DFT results

Rb$_{2}$Ag$_{2}$SeTe in P$\bar{6}$m2, no. 187 / GGA-PBEsol / computed HOMO-LUMO energy gap ΔE$_{HL}$: 0.000 eV
Ge$_{5}$Si$_{7}$ in Pm, no. 6, neutral silicon-site vacancy (VSi) (site 6 of 7), periodic cell with 24 atoms / HSE / computed HOMO-LUMO energy gap ΔE$_{HL}$: 0.000 eV
MnI$_{4}$ in P$\bar{1}$, no. 2, neutral native manganese interstitial ($\mathrm{Mn_{i}}$), periodic cell with 30 atoms / HISS (remark: doubtful: the k-mesh, or the interpolation on it, may be too coarse) / computed HOMO-LUMO energy gap ΔE$_{HL}$: 0.119 eV
Al$_{2}$WO$_{6}$ in P$\bar{3}$1m, no. 162, neutral aluminum-site vacancy (VAl), periodic cell with 27 atoms / r2SCAN50 / computed HOMO-LUMO energy gap ΔE$_{HL}$: 3.918 eV / total spin moment m$_{s}$ of the cell: 3 μ_B / largest local spin magnetic moment μ$_{spin}$: 0.560 μ_B
WMo$_{3}$Se$_{4}$Te$_{4}$ in Pmm2, no. 25, neutral tungsten-on-selenium antisite defect (WSe) (next to 2 Mo and 1 W), periodic cell with 24 atoms / rev-vdW-DF2 / computed HOMO-LUMO energy gap ΔE$_{HL}$: 0.000 eV
RbB$_{2}$NbO$_{6}$ in Pmn2$_{1}$, no. 31, molybdenum on the niobium site (MoNb), 1 out of 4 / HSE / computed HOMO-LUMO energy gap ΔE$_{HL}$: 2.327 eV / total spin moment m$_{s}$ of the cell: 1 μ_B / largest local spin magnetic moment μ$_{spin}$: 0.865 μ_B
mercury chromite in I4$_{1}$/amd, no. 141, neutral mercury-site vacancy (VHg), periodic cell with 28 atoms / PBE0 / computed HOMO-LUMO energy gap ΔE$_{HL}$: 1.891 eV / total spin moment m$_{s}$ of the cell: 0.000 μ_B / largest local spin magnetic moment μ$_{spin}$: 2.485 μ_B
Sc$_{2}$In$_{3}$AlN$_{6}$ in P2/m, no. 10, germanium on the indium site (GeIn) (site 1 of 2), 1 out of 6 / GGA-PBEsol / computed HOMO-LUMO energy gap ΔE$_{HL}$: 0.000 eV
2H-tungsten telluride, lead on the tungsten site (PbW), 1 out of 8 / rVV10 / computed HOMO-LUMO energy gap ΔE$_{HL}$: 0.000 eV
Ba$_{2}$HgSbBi in Cmc2$_{1}$, no. 36, germanium on the antimony site (GeSb), 1 out of 6 / r²SCAN / computed HOMO-LUMO energy gap ΔE$_{HL}$: 0.000 eV
zinc aluminate spinel in Fd$\bar{3}$m, no. 227, silver on the aluminum site (AgAl), dopant: Ag, 6.25% / DSH / computed HOMO-LUMO energy gap ΔE$_{HL}$: 4.625 eV / total spin moment m$_{s}$ of the cell: 2 μ_B / largest local spin magnetic moment μ$_{spin}$: 0.877 μ_B
ZrVO4 in P2/c / HSE / computed HOMO-LUMO energy gap ΔE$_{HL}$: 2.370 eV / largest local spin magnetic moment μ$_{spin}$: 0.981 μ_B
chalcopyrite cadmium tin arsenide in I$\bar{4}$2d, no. 122, bismuth on the cadmium site (BiCd), 1 out of 8 / r²SCAN / computed HOMO-LUMO energy gap ΔE$_{HL}$: 0.000 eV
Ge$_{8}$S$_{3}$SeTe$_{4}$ in P1, no. 1, neutral tellurium-site vacancy (VTe) (site 3 of 4), periodic cell with 32 atoms / GGA-PBEsol / computed HOMO-LUMO energy gap ΔE$_{HL}$: 0.000 eV
InAl$_{3}$P$_{2}$Sb$_{2}$ in Cmm2, no. 35, sulfur on the antimony site (SSb), dopant: S, 25% / HSE / computed HOMO-LUMO energy gap ΔE$_{HL}$: 0.000 eV
PbSn$_{2}$Se$_{2}$Te in P3m1, no. 156 / GGA-PBEsol / computed HOMO-LUMO energy gap ΔE$_{HL}$: 0.116 eV / computed max. energy gap near E$_{F}$: 0.350 eV
La$_{6}$P$_{3}$As$_{2}$Bi in P$\bar{1}$, no. 2 / HSE / computed HOMO-LUMO energy gap ΔE$_{HL}$: 0.000 eV
Ba5Au2O8 in I4/mmm, Co substituting for Au, 1 in 4 / HSE / computed HOMO-LUMO energy gap ΔE$_{HL}$: 2.571 eV / total spin moment m$_{s}$ of the cell: 2 μ_B / largest local spin magnetic moment μ$_{spin}$: 1.856 μ_B
stannite Cu$_{2}$HgSiTe$_{4}$, lead on the copper site (PbCu), 1 out of 10 / r²SCAN / computed HOMO-LUMO energy gap ΔE$_{HL}$: 0.000 eV
germanium carbide in P2/m, no. 10, neutral germanium-site vacancy (VGe) (site 2 of 2), periodic cell with 32 atoms / rVV10 / computed HOMO-LUMO energy gap ΔE$_{HL}$: 0.000 eV
InAlPSb in P222$_{1}$, no. 17, tin on the antimony site (SnSb), 1 out of 8 / SOGGA11 / computed HOMO-LUMO energy gap ΔE$_{HL}$: 0.000 eV
In$_{8}$P$_{6}$AsSb in Amm2, no. 38, neutral indium-site vacancy (VIn) (next to 1 As, 2 P and 1 Sb), periodic cell with 32 atoms / r²SCAN / computed HOMO-LUMO energy gap ΔE$_{HL}$: 0.000 eV
BaVO3Cl in Pnma, N substituting for O (2-fold site), 1 in 24 / vdW-DF-C09 / computed HOMO-LUMO energy gap ΔE$_{HL}$: 0.392 eV
gallium(III) phosphide, selenium on the gallium site (SeGa), dopant: Se, 12.5% / HSE12 / computed HOMO-LUMO energy gap ΔE$_{HL}$: 0.000 eV
In$_{2}$Ga$_{5}$As$_{2}$Sb$_{5}$ in Imm2, no. 44, tellurium on the arsenic site (TeAs), 1 out of 4 / GGA-PBEsol / computed HOMO-LUMO energy gap ΔE$_{HL}$: 0.000 eV
CuAsO$_{4}$ in C2/c, no. 15 / LC-ωPBE / computed HOMO-LUMO energy gap ΔE$_{HL}$: 8.269 eV / Hill shear modulus: 25.36 GPa / aggregate Young's modulus Y (VRH): 61.60 GPa / ν$_{H}$: 0.214
CdZn5S4Te2 in P3m1 / GGA-PBEsol / computed HOMO-LUMO energy gap ΔE$_{HL}$: 0.144 eV
Cu$_{2}$HgSiSe$_{4}$ in I$\bar{4}$2m, no. 121 / N12 / computed HOMO-LUMO energy gap ΔE$_{HL}$: 0.085 eV
B3 beryllium selenide, iron on the beryllium site (FeBe), 1 out of 27 / WC (remark: doubtful: the run may have ended in a false, metastable or unconverged electronic or spin state) / computed HOMO-LUMO energy gap ΔE$_{HL}$: 0.000 eV
CsVP$_{2}$S$_{7}$ in C2, no. 5, germanium on the phosphorus site ($\mathrm{Ge_{P}}$), 1 out of 6 / optB88-vdW / computed HOMO-LUMO energy gap ΔE$_{HL}$: 0.047 eV
In$_{2}$B$_{5}$N$_{7}$ in Cm, no. 8, cadmium on the indium site (CdIn) (site 2 of 2), dopant: Cd, 16.7% / HSE / computed HOMO-LUMO energy gap ΔE$_{HL}$: 0.000 eV
Al$_{8}$PAs$_{5}$Sb$_{2}$ in Cm, no. 8, neutral aluminum-site vacancy (VAl) (site 5 of 8), periodic cell with 32 atoms / HSE / computed HOMO-LUMO energy gap ΔE$_{HL}$: 0.000 eV